When KLiZrF6 in P312 is calculated with PET-MAD-S 1.6 (machine-learned potential) (remark: without LO-TO splitting), the top zone-centre optical mode is 569 1/cm. When HfSn2S6 in R-3 (at 1.5 GPa) is calculated with rVV10, the mean atomic volume is 22.7 Å³ per atom.